With rSCAN, we obtain for orthorhombic RuCo3PdSi10 in Imm2 (remark: doubtful: it includes the strain energy of another functional's geometry) a formation enthalpy of -0.33 eV/atom. With DFT-r2SCAN, we obtain for rhombohedral Cd2Be2ZnTe5 in R3m a formation enthalpy of -0.45 eV/atom. Calculations on tetragonal La2NiInSb4 in P-4m2 with DFT-r2SCAN yield a formation enthalpy of -0.73 eV/atom. Calculations on cubic TlO4Cl in F-43m with DFT-r2SCAN yield a formation enthalpy of -0.24 eV/atom. Experiment gives TlO4Cl (orthorhombic, Pnma) a formation enthalpy of -138 kJ/mol (298 K). With DFT-PBE, we obtain for monoclinic In3Li5O4 in P2 a formation enthalpy of -1.29 eV/atom. Calculations on Sn5Si3 in Cm with DFT (LDA) (remark: doubtful: it includes the strain energy of another functional's geometry) yield a formation enthalpy of 0.15 eV/atom. Calculations on monoclinic Ga4AlAsPSb3 in Cm with PBE+D4 (remark: doubtful: it includes the strain energy of another functional's geometry) yield a formation enthalpy of -0.19 eV/atom. Calculations on triclinic ZrGeSi2N4O2 in P1 with MACE-MPA-0 (machine-learned potential) yield a formation enthalpy of -1.42 eV/atom. Calculations on rhombohedral MnFeBr6 in R3 with DFT (LDA) (remark: doubtful: it includes the strain energy of another functional's geometry) yield a formation enthalpy of -0.90 eV/atom. With DFT-PBEsol, we obtain for TaRe3S4Te4 in R3m a formation enthalpy of -0.50 eV/atom. With PET-MAD-S 1.6 (machine-learned potential), we obtain for tetragonal GeHgSTe in P4/mmm a formation enthalpy of 0.00 eV/atom. Calculations on trigonal InBP2 in P3m1 with DFT-PBE yield a formation enthalpy of 0.16 eV/atom. With DFT-r2SCAN, we obtain for orthorhombic TiNiSi4 in Amm2 a formation enthalpy of -0.14 eV/atom. Calculations on trigonal CaCd2AsBi in P3m1 with DFT-PBEsol yield a formation enthalpy of -0.43 eV/atom. With DFT-r2SCAN, we obtain for monoclinic Ir4InAlB4 in C2/m (remark: doubtful: it includes the strain energy of another functional's geometry) a formation enthalpy of -0.33 eV/atom. With DFT-r2SCAN, we obtain for monoclinic MgSnGe2O7 in C2 a formation enthalpy of -2.07 eV/atom. Calculations on InGa in Pm-3m with DFT-PBE yield a formation enthalpy of 0.03 eV/atom. Calculations on trigonal Ge2ScGaTe5 in P3m1 with rev-vdW-DF2 yield a formation enthalpy of -0.42 eV/atom. Calculations on Sr2TiSnO6 in Fm-3m with AM05 yield a formation enthalpy of -2.73 eV/atom. With DFT-r2SCAN, we obtain for rhombohedral Zn2HfSnO6 in R3 (remark: doubtful: it includes the strain energy of another functional's geometry) a formation enthalpy of -2.30 eV/atom. Calculations on orthorhombic MnRu3 in Pmmm with DFT-PBE yield a formation enthalpy of 0.09 eV/atom. With PET-MAD-S 1.6 (machine-learned potential), we obtain for orthorhombic In2Al2PAs3 in Pmm2 a formation enthalpy of -0.49 eV/atom. With WC, we obtain for orthorhombic AuPdIn8 in C222 (remark: doubtful: it includes the strain energy of another functional's geometry) a formation enthalpy of -0.16 eV/atom. With DFT-PBE, we obtain for Ti3Co5B2 in P4/mbm a formation enthalpy of -0.56 eV/atom.